Calculated properties

Q: What does SevenNet-l3i5 (machine-learned potential) give for a neutral Rb interstitial in Rb2Mn3S4 (space group C2/m) (36-atom supercell, elemental reference states) (remark: not the ground state)?
A: The formation enthalpy is 0.49 eV.

Q: What does r²SCAN give for the neutral N vacancy (next to 3 Ca, 1 Ge and 2 Sn) in ordered CaSn0.75Ge0.25N2 (space group R-3m) (32-atom supercell, elemental reference states)?
A: The formation enthalpy is 2.53 eV.

Q: What does r2SCAN+D3(BJ)+SOC give for the neutral vanadium vacancy in V2Pd (space group Fd-3m) (Pd-rich environment, 24 atoms per supercell)?
A: The formation enthalpy is 0.68 eV.

Q: What does r2SCAN+SOC give for a neutral Ca vacancy in Ca2Pd4Ga3Sb (space group P-4m2) (30-atom cell, from the pure elements) (remark: doubtful: it includes the strain energy of another functional's geometry)?
A: The formation enthalpy is 3.28 eV.